We ran PBEsol on a neutral Sc vacancy (site 3 of 3) in Sc5AuAl4 (space group P4/mmm) (40-atom cell) and found that its density of electronic states g(E) within roughly 0.4 eV on either side of the Fermi level is 0.590 states/eV per atom. When a (100) slab of titanium tungsten nitride (TiW3N4) (space group Imm2) (d_slab = 4.3 Å) is calculated with r2SCAN, the work function is 4.14 eV. When a sheet of Hf2ZrS4Se2 (space group C2) (1 layer) is calculated with r2SCAN (remark: doubtful), the electron effective mass m* is 0.44 m0. When Ca3SeTe2 (space group P-3m1) is calculated with LDA, the computed Eg is 1.17 eV. When the (110) surface of TiPd2Zn3 (space group P4mm) (9.0 Å film) is calculated with HSE06, the spin polarization ratio near the Fermi energy is 3.43 % and the max. atomic spin moment ms is 1.234 Bohr magnetons. We ran HSE06 on a neutral missing S atom (VS) (site 3 of 5) in Cd5ZnS5Te (space group Cm) (36-atom supercell, referenced to the pure elements) (remark: doubtful: it includes the strain energy of another functional's geometry) and found that its defect formation energy is 3.21 eV. We ran PBEsol on a neutral Fe-on-Sb antisite (FeSb) in europium iron antimonide (EuFe4Sb12) (space group Im-3) (34-atom supercell) (remark: not the ground state; doubtful) and found that its maximum host-atom displacement Δr_max is 0.307 Å. We ran r2SCAN on the (100) surface of LaIr2GeP (space group P4/nmm) (8.3 Å film) and found that its density of electronic states g(E) within roughly 0.2 eV on either side of the Fermi level is 0.550 states/eV per atom.